Simulation summary

MnCoNi₂Al₄ in #123 by PBEsol -> DOS near E_F (about ±0.4 eV) 0.726 states/eV per atom, ΔE_mix vs. P4/mmm MnNiAl₂ and P4/mmm CoNiAl₂ 14.43 meV/atom
MgFe₃C in #166, substitutional P on the C site, substituted fraction x = 1/7 by PBEsol -> DOS near E_F (about ±0.4 eV) 0.855 states/eV per atom, spin polarisation in the vicinity of the Fermi level -46.95 %, total magnetization of the cell 27.53 Bohr magnetons, max. atomic spin moment m_s 1.414 Bohr magnetons
Ta₅MoN₆ in #174, substitutional P on the N site, P doping level: 16.7% by PBEsol -> DOS near E_F (about ±0.4 eV) 0.311 states/eV per atom
La₂Rh₄AgSb₃ in #115 by HISS (remark: doubtful: the average over energy may be far from the value at the Fermi level itself, and can even change the other way) -> DOS near E_F (about ±0.4 eV) 0.373 states/eV per atom
Pt₃B in #17, substitutional C on the B site, substituted fraction x = 1/8 by BEEF-vdW -> DOS near E_F (about ±0.4 eV) 0.456 states/eV per atom
Sr₂CaAg₂Al₇ in #12, neutral Sr vacancy defect, supercell of 36 atoms by PBEsol -> DOS near E_F (about ±0.4 eV) 0.428 states/eV per atom
Hf₂Zn₃In in #69, neutral In-on-Hf antisite (next to 2 Hf, 2 In and 10 Zn), supercell of 36 atoms by r²SCAN+rVV10+SOC -> DOS near E_F (about ±0.4 eV) 0.414 states/eV per atom
ZrTi₂V₃C₆ in #12 by HSE06 -> DOS near E_F (about ±0.4 eV) 0.319 states/eV per atom
Sc₆HfTi₃N₈ in #8 by r²SCAN -> DOS near E_F (about ±0.4 eV) 0.365 states/eV per atom, ΔE_mix vs. R3̄m Sc₃Hf₂N₄ and R3̄m Sc₃Ti₂N₄ 4.074 meV/atom
GaAl₃N₂As₂ in #6, neutral Ga vacancy defect, supercell of 32 atoms by OFR2 -> DOS near E_F (about ±0.4 eV) 0.226 states/eV per atom
In₃Al₃N₂As₄ in #156 by r²SCAN+SOC -> DOS near E_F (about ±0.4 eV) 0.053 states/eV per atom
UTcC₂ in #62 by LDA -> DOS near E_F (about ±0.4 eV) 1.125 states/eV per atom
V₃Pd₂ in #139, substitutional Ti on the vanadium site (13-fold site), substituted fraction x = 1/15 by r²SCAN -> DOS near E_F (about ±0.4 eV) 0.867 states/eV per atom
Ti2NbSi6 in C222, As substituting for Si (14-fold site), 1 in 24 by PBEsol -> DOS near E_F (about ±0.4 eV) 0.310 states/eV per atom
WTaPt2 in C2/m by SCAN -> DOS near E_F (about ±0.4 eV) 0.602 states/eV per atom
BaMgAgGe₂ in #119, substitutional Zn on the Ge site, substituted fraction x = 1/18 by HSE12s -> DOS near E_F (about ±0.4 eV) 0.246 states/eV per atom
AuCu4 in C2/m, neutral Au vacancy, 30-atom cell by vdW-DF-cx -> DOS near E_F (about ±0.4 eV) 0.285 states/eV per atom
W2V2S5Te3 in Pm, neutral W-on-V antisite (5-fold site), 24-atom cell by rVV10 -> DOS near E_F (about ±0.4 eV) 0.485 states/eV per atom
Ta₃Ni in #223 by r²SCAN+SOC -> DOS near E_F (about ±0.4 eV) 0.977 states/eV per atom
MoN in P63/mmc, Zn substituting for Mo (site 1 of 2), 1 in 16 by PBEsol -> DOS near E_F (about ±0.4 eV) 0.368 states/eV per atom
In₅Te₂SeS₂ in #12, neutral Se-on-Te antisite, supercell of 30 atoms by BEEF-vdW -> DOS near E_F (about ±0.4 eV) 0.388 states/eV per atom
ScCoTiSi₂ in #12, neutral Si vacancy defect (3-fold site), supercell of 30 atoms by HSE06 -> DOS near E_F (about ±0.4 eV) 0.434 states/eV per atom
TaNb3Mo4 in P2/m by LDA -> DOS near E_F (about ±0.4 eV) 0.685 states/eV per atom
Ca₂Cu₃NiAs₄ in #115, neutral Cu-on-Ca antisite, supercell of 30 atoms by LDA -> DOS near E_F (about ±0.4 eV) 0.397 states/eV per atom
AgZn₂Ga in #123 by PBEsol (remark: doubtful: the k-mesh, or the interpolation on it, may be too coarse) -> DOS near E_F (about ±0.4 eV) 0.261 states/eV per atom
Zr3V3C in Fd-3m by BEEF-vdW -> DOS near E_F (about ±0.4 eV) 1.299 states/eV per atom
Al₈C₃N₄ in #166, substitutional Br on the N site (site 2 of 2), Br doping level: 25% by PBEsol -> DOS near E_F (about ±0.4 eV) 0.120 states/eV per atom
A15 Cr₃Ge, substitutional Pb on the Ge site, substituted fraction x = 1/8 by HSE06 -> DOS near E_F (about ±0.4 eV) 0.558 states/eV per atom
Au₂CuIn in #119, substitutional Pb on the In site, substituted fraction x = 1/9 by BEEF-vdW -> DOS near E_F (about ±0.4 eV) 0.287 states/eV per atom
La₅Y₃Bi₄As₂Te₂ in #8 by PBEsol -> DOS near E_F (about ±0.4 eV) 0.351 states/eV per atom, ΔE_mix vs. P2/m La₄Bi₂AsTe and P2/m Y₄Bi₂AsTe 19.37 meV/atom
Y₅Ge₃C in #193, substitutional Zn on the Ge site, substituted fraction x = 1/12 by r²SCAN -> DOS near E_F (about ±0.4 eV) 0.417 states/eV per atom
Ge2SbTe4 in P-1 by HSE06 -> DOS near E_F (about ±0.4 eV) 0.322 states/eV per atom